DFT results

| crystal | system | theory | remark | ¹⁷O quadrupolar coupling constant C_Q [MHz] |
|---|---|---|---|---|
| low-density a-InGaZnO4 model with ρ = 5.53 g·cm⁻³ | O atom (bonded to 2 In, 1 Ga and 1 Zn; 3.49 Å from the defect) at an O vacancy holding one H (charge +1; as H on metal; the missing O was bonded to 3 In and 1 Ga; nearest metals Ga at 1.9 Å, In at 2.2 Å, In at 2.4 Å, In at 2.6 Å and Zn at 3.3 Å) | HSE06 on r²SCAN geometries | such values missed their lab check; a learned potential made the glass; includes a lasting rearrangement of the glass | 2.02 |